| crystal | case | theory | remark | result |
|---|---|---|---|---|
| amorphous Al$_{2}$O$_{3}$ with 7.2 OH/nm² | reaction O-H* + MoO2Cl2 → O-MoO2Cl* + HCl at a full inhibitor layer of ethanethiol (bound by EtSH + OH* → C2H5S* + H2O; 4.5 per nm²), 1.11 nm² cell, gas at 10 Pa | transition-state theory on rev-vdW-DF2//r2SCAN+rVV10 | not checked against measurements; an unconfirmed saddle; one patch of a glass that a learned potential made; the slab has a lower form; with estimated vibrations | log10 of the rate constant of the reaction from the adsorbed state in s⁻¹ (400 °C) 2.4 |
| amorphous SiO2 with 4.1 OH per nm² | reaction O-[C3H9Si]* + ZnEt2 → O-ZnEt* + [C3H9Si]Et (ZnEt2 = diethylzinc) at a full inhibitor layer of (dimethylamino)trimethylsilane (bound by SiMe3(NMe2) + H* → SiC3H9* + C2H7N; 2.8 per nm²), 1.45 nm² cell, gas at 10 Pa | transition-state theory on HSE06-D3(BJ)//r2SCAN+rVV10 | not checked against measurements; one patch of a glass that a learned potential made; the slab has a lower form; with estimated vibrations | log10 of the rate constant of the reaction from the adsorbed state in s⁻¹ (250 °C) -8.5 |
| 2×1-reconstructed Si(100) with both atoms of each dimer terminated by one H apiece | reaction [C4H9O3P]H* + Ru(EtCp)2 → [C4H9O3P]Ru(EtCp)* + EtCpH (Ru(EtCp)2 = bis(ethylcyclopentadienyl)ruthenium) at a full inhibitor layer of butylphosphonic acid (bound by BuPO3H2 + H* → PC4H10O3* + H2; 5.1 per nm²), 1.18 nm² cell, gas at 10 Pa | transition-state theory on HSE06-D3(BJ)//r2SCAN+rVV10 | not checked against measurements; from a constrained structure, not a true saddle; with estimated vibrations | log10 of the rate constant of the reaction from the adsorbed state in s⁻¹ (250 °C) -58.3 |
| Cu (111), bare | reaction [C4H10N]* + Ru(EtCp)2 → EtCp* + [C4H10N]Ru(EtCp) (Ru(EtCp)2 = bis(ethylcyclopentadienyl)ruthenium) at a full inhibitor layer of butylamine (bound by BuNH2 → C4H10N* + ½ H2; 6.1 per nm²), 1.48 nm² cell, gas at 10 Pa | transition-state theory on rev-vdW-DF2//r2SCAN+rVV10 | not checked against measurements; a surface atom is drawn up, over an unknown barrier; an inhibitor lifts off the surface, over an unknown barrier; from a constrained structure, not a true saddle; with estimated vibrations | log10 of the rate constant of the reaction from the adsorbed state in s⁻¹ (250 °C) -38.8 |
| dimerized (100) face of Si$_{0.5}$Ge$_{0.5}$ (2×1 reconstruction, every dimer atom singly H-terminated) | reaction Si-H* + BCl3 → Si-Cl* + BHCl2, 1.22 nm² cell, gas at 10 Pa | transition-state theory on ωB97M-V//r2SCAN+rVV10 | r2SCAN+rVV10 missed its lab check on sticking probabilities; one random arrangement of the alloy; with estimated vibrations | log10 of the rate constant of the reaction from the adsorbed state in s⁻¹ (250 °C) 4.8 |
| bare Ru(0001) | reaction [C4H9S]* + Ru(dmpd)2 → dmpd* + [C4H9S]Ru(dmpd) (Ru(dmpd)2 = bis(2,4-dimethylpentadienyl)ruthenium) at a full inhibitor layer of butanethiol (bound by BuSH → C4H9S* + ½ H2; 5.7 per nm²), less one molecule per cell,, 1.57 nm² cell, gas at 10 Pa | transition-state theory on optB88-vdW//r2SCAN+rVV10 | not checked against measurements; from a constrained structure, not a true saddle; with estimated vibrations | log10 of the rate constant of the reaction from the adsorbed state in s⁻¹ (250 °C) -46.0 |
| W (110), bare | reaction [C5H14NSi]* + HfCl4 → Cl* + [C5H14NSi]HfCl3* at a full inhibitor layer of (dimethylamino)trimethylsilane (bound by SiMe3(NMe2) → SiC5H14N* + ½ H2; 2.0 per nm²), 1.48 nm² cell, gas at 10 Pa | transition-state theory on rev-vdW-DF2//r2SCAN+rVV10 | not checked against measurements; from a constrained structure, not a true saddle; the top may be a constrained point on the way into the layer; with estimated vibrations | log10 of the rate constant of the reaction from the adsorbed state in s⁻¹ (250 °C) 4.5 |
| hydroxylated hexagonal La2O3(0001), with 10.0 OH per nm² | reaction aniline → NHPh* + H* (by N-H scission), 1.20 nm² cell, gas at 10 Pa | transition-state theory on HSE06-D3(BJ)//r2SCAN+rVV10 | r2SCAN+rVV10 missed its lab check on sticking probabilities; includes a rearrangement of the surface; the slab has a lower form; the surface has many forms, and lower ones may exist; with estimated vibrations | log10 of the rate constant of the reaction from the adsorbed state in s⁻¹ (250 °C) 10.2 |
| amorphous TiO$_{2}$ with 4.1 OH/nm² | reaction C6H11* + H2 → C6H12 + H* at a full inhibitor layer of 3-hexyne (bound by hexyne + H* → C6H11*; 2.7 per nm²), 1.46 nm² cell, gas at 10 Pa | transition-state theory on HSE06-D3(BJ)//r2SCAN+rVV10 | r2SCAN+rVV10 missed its lab check on layers' densities and losses; one patch of a glass that a learned potential made; with estimated vibrations | log10 of the rate constant of the reaction from the adsorbed state in s⁻¹ (250 °C) -20.6 |
| hydroxylated m-ZrO$_{2}$($\bar{1}$11) with 4.5 bridging OH/nm² | reaction Ru(tmm)(CO)3 → Ru(tmm)(CO)2* + CO (Ru(tmm)(CO)3 = tricarbonyl(trimethylenemethane)ruthenium) at a full inhibitor layer of butanethiol (bound by BuSH + OH* → C4H9S* + H2O; 3.0 per nm²), 1.33 nm² cell, gas at 10 Pa | transition-state theory on HSE06-D3(BJ)//r2SCAN+rVV10 | not checked against measurements; an unconfirmed saddle; with estimated vibrations | log10 of the rate constant of the reaction from the adsorbed state in s⁻¹ (250 °C) -6.3 |
| amorphous Si$_{3}$N$_{4}$ with 4.3 NH$_{2}$ and 4.3 NH per 100 Å² of surface | reaction Mo(CO)6 → MoC6O6(NH2)* (in which the surface's Si-N bond parts, with what it took from the surface in brackets) at a full inhibitor layer of 2,2,6,6-tetramethyl-3,5-heptanedione (enol) (bound by Hthd + NH2* → C11H19O2* + NH3; 1.7 per nm²), less one molecule per cell,, 1.16 nm² cell, gas at 10 Pa | transition-state theory on rev-vdW-DF2//r2SCAN+rVV10 | not checked against measurements; its edge-sharing tetrahedra may be unusually reactive; one patch of a glass that a learned potential made; the reference layer relaxed to a lower form; the slab has a lower form; with estimated vibrations | log10 of the rate constant of the reaction from the adsorbed state in s⁻¹ (250 °C) -1.9 |
| Pt (111), bare | reaction [C6H15O3Si]* + Hf(NMe2)4 → NMe2* + [C6H15O3Si]Hf(NMe2)3* (Hf(NMe2)4 = tetrakis(dimethylamido)hafnium) at a full inhibitor layer of trimethoxy(propyl)silane (bound by Si(nPr)(OMe)3 → SiC6H15O3* + ½ H2; 1.8 per nm²), 1.67 nm² cell, gas at 10 Pa | transition-state theory on optB88-vdW//r2SCAN+rVV10 | not checked against measurements; an unconfirmed saddle; with estimated vibrations | log10 of the rate constant of the reaction from the adsorbed state in s⁻¹ (250 °C) 1.0 |
| amorphous HfO$_{2}$ with 6.7 OH/nm² | reaction RuCp2 → Ru(C5H5)* + C5H5* (RuCp2 = bis(cyclopentadienyl)ruthenium), 1.19 nm² cell, gas at 10 Pa | transition-state theory on rev-vdW-DF2//r2SCAN+rVV10 | this method missed its lab check on sticking probabilities; a higher saddle may lie on the way; a lower path may exist; crowded by its periodic images; one patch of a glass that a learned potential made; the saddle covers only part of the step; the saddle may be that of another motion; with estimated vibrations | log10 of the rate constant of the reaction from the adsorbed state in s⁻¹ (250 °C) -14.8 |
| bare TiN(100) | reaction Mo(NMe2)4 → C8H23MoN4* + H* (by C-H scission, on the surface's metal atoms; Mo(NMe2)4 = tetrakis(dimethylamido)molybdenum) at a full inhibitor layer of butanethiol (bound by BuSH → C4H9S* + ½ H2; 5.6 per nm²), less one molecule per cell,, 1.78 nm² cell, gas at 10 Pa | transition-state theory on rev-vdW-DF2//r2SCAN+rVV10 | not checked against measurements; from a constrained structure, not a true saddle; its electronic state is in doubt; the inhibitors move aside, over an unknown barrier; the reference layer relaxed to a lower form; with estimated vibrations | log10 of the rate constant of the reaction from the adsorbed state in s⁻¹ (250 °C) -31.0 |
| bare Mo(110) | reaction [C5H7O2]* + Hf(NMe2)4 → NMe2* + [C5H7O2]Hf(NMe2)3* (Hf(NMe2)4 = tetrakis(dimethylamido)hafnium) at a full inhibitor layer of acetylacetone (enol) (bound by Hacac → C5H7O2* + ½ H2; 3.3 per nm²), 1.54 nm² cell, gas at 10 Pa | transition-state theory on rev-vdW-DF2//r2SCAN+rVV10 | not checked against measurements; a higher saddle may lie on the way; an unconfirmed saddle; with estimated vibrations | log10 of the rate constant of the reaction from the adsorbed state in s⁻¹ (250 °C) -19.2 |
| amorphous Ta$_{2}$O$_{5}$ with 4.7 OH/nm² | reaction O-H* + Hf(NMe2)4 → O-Hf(NMe2)3* + HNMe2 (Hf(NMe2)4 = tetrakis(dimethylamido)hafnium) at a full inhibitor layer of trimethoxy(propyl)silane (bound by Si(nPr)(OMe)3 + H* → SiC5H13O2* + CH4O; 1.6 per nm²), 1.27 nm² cell, gas at 10 Pa | transition-state theory on optB88-vdW//r2SCAN+rVV10 | not checked against measurements; one patch of a glass that a learned potential made; other bonds change too; the slab has a lower form; with estimated vibrations | log10 of the rate constant of the reaction from the adsorbed state in s⁻¹ (250 °C) 11.0; log10 of the reverse rate constant in s⁻¹ (250 °C) 7.4; log10 of the reaction probability per collision (250 °C) 0.0 |
| wurtzite CoO(0001) with 5.7 bridging OH per nm² (a model of native cobalt oxide) | reaction [C2H3O2]* + Ru(EtCp)2 → EtCp* + [C2H3O2]Ru(EtCp)* (Ru(EtCp)2 = bis(ethylcyclopentadienyl)ruthenium) at a full inhibitor layer of acetic acid (bound by AcOH + OH* → C2H3O2* + H2O; 5.7 per nm²), 1.40 nm² cell, gas at 10 Pa | transition-state theory on optB88-vdW//r2SCAN+rVV10 | not checked against measurements; from a constrained structure, not a true saddle; this method nearly closes the oxide's gap; with estimated vibrations | log10 of the rate constant of the reaction from the adsorbed state in s⁻¹ (250 °C) -27.6 |
| Ge(100)-(2×1), with one H on each dimer atom | reaction Ge-H* + PH3 → Ge-PH2* + H2, 1.28 nm² cell, gas at 10 Pa | transition-state theory on rev-vdW-DF2//r2SCAN+rVV10 | this method missed its lab check on sticking probabilities; with estimated vibrations | log10 of the rate constant of the reaction from the adsorbed state in s⁻¹ (250 °C) -5.9 |